DFT results

Within r2SCAN, RbNaCdO₂ (C2/c, No. 15) is found to have a magnetic moment of 0.00 μ_B/atom.
Within PBEsol, Er3Fe2Si3 (Cmcm) (remark: 4f moments left out) is found to have a magnetic moment of 0.00 μ_B/atom.
Within r2SCAN, Nd₃S₄ (I4̄3d, No. 220) (remark: 4f moments left out) is found to have a magnetic moment of 0.00 μ_B/atom.
Within r2SCAN, Bi6WO12 (R-3) is found to have a magnetic moment of 0.00 μ_B/atom.
HfMoN (P4/nmm, No. 129) was studied in r2SCAN, where its magnetic moment equals 0.00 μ_B/atom.
NdNiRu (Imma, No. 74) was studied in r2SCAN (remark: 4f moments left out; the magnetic order is undecided), where its magnetic moment equals 0.06 μ_B/atom.
Within r2SCAN, Lu₃C₂Bi (P6₃/mmc, No. 194) is found to have a magnetic moment of 0.00 μ_B/atom.
Within r2SCAN, Ni₅Ge (Cmme, No. 67) is found to have a magnetic moment of 0.00 μ_B/atom.